AM05 predicts that MgMnPt2 [Pmmm] has a DOS within ~0.4 eV of E_F of 0.369 states/eV per atom and a maximum atom-resolved spin moment of 3.810 μB.

r²SCAN-L predicts that MgLuCu3Ag [R3m] has a DOS within ~0.2 eV of E_F of 0.490 states/eV per atom.

GGA-PBEsol predicts that InCrO2 [R-3m] (+1% biaxial strain in the (11-20) plane) has a minimum optical phonon frequency ω_min at the Γ point (imaginary modes negative) of 60.03 cm-1.

PET-OMat-S (machine-learned potential) predicts that Rh4Ni [C2/m] has an atomic volume of 13.5 Å³ per atom.

r²SCAN gives L12 Pt3Ag [Pm-3m] (ε_biax = +2.4% in the (001) plane, all other strains zero) a DOS within ~0.2 eV of E_F of 0.933 states/eV per atom, a mean Fermi speed of 4.148 10⁵ m/s, an E_strain of 24.37 meV per atom and an average in-plane stress (σ_xx + σ_yy)/2 (tensile > 0) of 9.623 GPa.

r²SCAN+D3(BJ) predicts that Nb3VS10 [Pm] has a harmonic average of the effective mass of holes over crystal directions of 0.385 m₀ and a maximum zone-centre phonon frequency ω_max of the modelled cell of 537.1 cm-1.

optB88-vdW predicts that Sc4S2TeSeH4 [C2/m] (remark: doubtful: it includes the strain energy of another functional's geometry) has a formation energy per atom of -1.33 eV atom⁻¹.

GGA-PBEsol gives GaAl3B2Sb6 [P3m1] a bulk modulus K of 62 GPa.